Calculated properties

Compound, Space group, Case, Functional, Remark, Substitution energy [eV]
ordered In0.75Al0.25P0.625Sb0.375, Pm, "Cd substituting for In (site 5 of 6), site fraction 1/12", r2SCAN+rVV10, -, 0.36
Lu2S2Te, Immm, "P substituting for S, site fraction 1/10", DFT-HSE06, doubtful: it includes the strain energy of another functional's geometry, 3.18
MgCd6ZnSe8, P-42m, "Sb substituting for Se (next to 3 Cd and 1 Mg), 1 in 16", DFT-r2SCAN, doubtful, 2.64
ordered Sr0.75Ca0.25FeO3, P4/mmm, "Cu substituting for Fe, site fraction 1/8", DFT-PBEsol, doubtful, 2.92
La3Ga4Cl, I4/mcm, "F substituting for Cl, 1 in 4", r2SCAN+rVV10, -, -1.41
1T-hafnium(IV) selenide, -, "La substituting for Hf, site fraction 1/9", DFT (LDA), doubtful: it includes the strain energy of another functional's geometry, 0.44
AgCd2AlO4, I-42m, "Zn substituting for Cd, site fraction 1/8", DFT-r2SCAN, -, -0.80
Mn13Si3, Pm-3m, "V substituting for Mn (site 2 of 4), 1 in 26", DFT-PBEsol, doubtful, -0.82